Calculated properties

With HSE, we obtain for V_As near the Al2O3/In0.5Ga0.5As(110) interface (3.1 Å into the In0.5Ga0.5As from interface 1, the upper (110) face of In0.5Ga0.5As against Al2O3, at a site bonded to 2 Ga + 2 In) (remark: one site in one model; one charge is only metastable; not converged with the cell's size; this method missed its lab check) a transition level above valence band of In0.5Ga0.5As (+3/+1) of -0.16 eV, a transition level below conduction band of In0.5Ga0.5As (+3/+1) of 0.68 eV, a transition level above valence band of amorphous Al2O3 (+3/+1) of 3.92 eV, a transition level below conduction band of amorphous Al2O3 (+3/+1) of 1.52 eV, a transition level above valence band of In0.5Ga0.5As (+2/+1) of -0.32 eV and a transition level below conduction band of In0.5Ga0.5As (+2/+1) of 0.84 eV.